First-principles data

* single Cr atom on free-standing monolayer 1H-MoSe₂ with one Se of the top layer substituted by O: RPBE on r²SCAN+rVV10 geometries (remark: not checked against measurements; assumes that the spin changes freely) energy barrier for penetration through the sheet from above, measured from the landing site 1.85 eV, E_a for penetration of the sheet from below, from the landing site 1.69 eV
* SiO₂(101) (α-cristobalite, 4.9 single silanols/nm²), band of the Si-O stretch of OH bonded to Si (mixed with the bend of OH bonded to Si; motion of the slab's own bonds; 3 modes per cell) at the reacting site before the step O-H* + SiMe2(NMe2)2 → O-SiMe(NMe2)2* + CH4, 1.6 nm² per periodic cell: DFT-PBEsol mean bond distance of the stretching bonds 1.641 Å
* hydroxylated monoclinic ZrO₂ (1̄11) surface with a bridging OH density of 4.5 nm⁻², reaction O-H* + HfCpCl3 → O-Hf(C5H5)Cl2* + HCl (HfCpCl3 = trichloro(cyclopentadienyl)hafnium), in-plane cell area 1.33 nm²: optB88-vdW//r²SCAN+rVV10 (remark: r2SCAN+rVV10 missed its lab check on barriers; a higher saddle may lie on the way; an unconfirmed saddle; includes a rearrangement of the surface) E_a from the adsorbed state 1.37 eV
* gaseous Si(SiH3)F3⁺, doublet, cation of: trifluoro(silyl)silane: ωB97X-D3(BJ) E_ZPE 0.899 eV, min. harmonic vib. freq. 78 cm-1, highest normal-mode frequency (harmonic) 2324 cm-1
* F-terminated Si(100)-(2×1) (one F per dimer atom), etch step (*Ge)(*Si)SiF2 + HF(g) → (*Ge)SiF3 + *SiH (HF breaking the Si-Si back bond; once the site has reacted with 1 F2; Ge in place of one of the site's Si neighbours), A_cell = 1.18 nm²: r²SCAN+rVV10 Si-F distance at the transition state (a bond that the reaction forms) 1.81 Å, Si-H distance at the transition state (a bond that the reaction forms) 1.87 Å, fluorine–hydrogen separation in the transition state for the bond that breaks 1.11 Å, scissile Si–Si bond length in the transition-state geometry 2.76 Å, lower bound on the imaginary frequency of the transition state 689 cm-1
* InGaZnO₄ in the amorphous phase, O atom (of a hydroxyl; neighbours In at 2.19 Å (which has 6 O), In at 2.21 Å (5 O), In at 2.30 Å (5 O); H at 0.971 Å; 0.97 Å from the defect) at an O vacancy holding two H (charge +2; as one H on metal and a hydroxyl; the missing O was bonded to 2 Ga and 1 Zn; nearest metals Ga at 2.0 Å, Zn at 2.1 Å, Ga at 2.5 Å, Ga at 3.1 Å and In at 3.4 Å): HSE06 on r²SCAN geometries (remark: such values missed their lab check; a learned potential made the glass) electric quadrupole coupling constant C_Q of the O-17 nucleus -5.57 MHz, η (EFG) 0.40
* orthorhombic antipolar ZrO₂ (space group No. 61, Pbca) containing scandium on 6.25% of its cation sites and charge-balancing oxygen vacancies on 1.56% of its O sites, epitaxially strained to the (111) plane of the polar phase at -1% biaxial strain, in its own lowest-energy orientation, single Zr₃₀Sc₂O₆₃ SQS: HSE06 on r²SCAN+rVV10 geometries (remark: not checked against measurements) highest occupied level relative to that of the polar Pca2_1 film, aligned at the anions -0.10 eV, conduction-band offset relative to the polar Pca21 film (anion-aligned) -0.07 eV
* PtTe (platinum telluride) in R3̄m, r2SCAN-optimized geometry: HSE06 + Boltzmann transport with a constant relaxation time (remark: the same calculation in r2SCAN missed its lab check on Hall coefficients for a constant mean free path; without dispersion, so weakly bound layers or chains may lie too far apart) normal Hall coefficient at 295 K (low field along a, negative for n-type conduction) 1.43 ×10⁻¹⁰ m³/C, normal Hall coefficient at 295 K in a weak magnetic field parallel to c (negative for n-type conduction) 1.91 ×10⁻¹⁰ m³/C, orientation-averaged normal Hall coefficient at 295 K (low field, negative for n-type conduction) 1.59 ×10⁻¹⁰ m³/C